formula  symmetry  functional  remark  formation energy referenced to the Pm-3m phases of Ti3Sn and Zr3Sn [meV/atom]
tetragonal ordered Zr0.5Ti2.5Sn  I4/mmm  HSE  doubtful: the cell and its end members may not have kept one structure  26.89